DFT results

| Formula | Case | Theory | Remark | Charge state q of lowest formation energy for E_F from VBM to CBM of bixbyite In2O3 [e] |
|---|---|---|---|---|
| C_O + H near the a-Al2O3/bixbyite-In2O3(001) interface | 2.5 Å into the bixbyite In2O3 from interface 1 | r2SCAN meta-GGA | one site in one model; shallow levels aren't counted; the passivant doesn't stay bonded at the defect; includes a wider rearrangement of the stack; its depth differs with its charge | 7 |